Computed values

formula  space group  system  functional  result
cubic V₆CrGe  Pm-3  neutral missing Cr atom (Va_Cr), 32-atom supercell  AM05  N(E) within ~0.4 eV of EF 1.036 states/eV per atom
rhombohedral AgCu₃  R-3m  -  PET-OMat-S (machine-learned potential)  formation energy 0.09 eV/atom
tetragonal CdHg₂ZnTe₄  P-4m2  -  hybrid DFT (HSE06)  a 4.559 Å; unit-cell parameter c 12.93 Å
rhombohedral Ag₄CoIr₃Te₈  R-3m  -  MACE-MPA-0 (machine-learned potential)  formation energy -0.11 eV/atom
orthorhombic Pd₂Sn  -  In at the Sn position (In_Sn), sublattice concentration 1/8  DFT (r2SCAN)  substitutional energy -0.22 eV
triclinic CrZnSF₅  P1  neutral antisite Cr on the Zn sublattice (Cr_Zn) (3-fold site), 32-atom supercell  DFT (PBEsol)  calculated electronic gap between occupied and empty levels 0.090 eV
orthorhombic V₅Ge (010)  Cmmm  12.2 Å thick film  DFT (r2SCAN)  surface energy γ 3.19 J/m2
tetragonal Ti₃Ag  P4/nmm  -  hybrid DFT (HSE06)  N(E) within ~0.4 eV of EF 0.780 states/eV per atom
FeBiO4  Cmmm  neutral O interstitial, 24-atom cell  DFT (PBEsol)  N(E) within ~0.4 eV of EF 0.422 states/eV per atom; spin polarisation of the electronic states near the Fermi level -31.81 %; total spin moment ms of the cell 8.807 μB; maximum spin magnetic moment on a single atom 1.830 μB
monoclinic TiNb₂C₂ (110)  C2/c  4.4 Å thick film  DFT (PBEsol)  N(E) within ~0.2 eV of EF 0.436 states/eV per atom
TiPtTe4  P-3m1  Bi substituting for Pt, 1 in 4  r²SCAN+D3(BJ)  a 3.942 Å; unit-cell parameter c 12.47 Å; doped-site bond distance d_avg, averaged over the 6 nearest neighbours 2.971 Å; ΔV/V (per-atom volumes) 5.609 %
hexagonal MnGe (10-10)  P6/mmm  7.2 Å thick film  DFT (PBEsol)  N(E) within ~0.2 eV of EF 0.628 states/eV per atom; spin polarisation of the electronic states near the Fermi level -26.26 %; maximum spin magnetic moment on a single atom 2.037 μB